Simulation summary

[HSE06] Cu1 O3 Ra1 Sr1 in #12: theoretical band gap = 2.65 eV
[r2SCAN] Ga1 Mg3 Y4 in #123: log moment slope with log volume = -0.84, hydrostatic bulk modulus = 49.1 GPa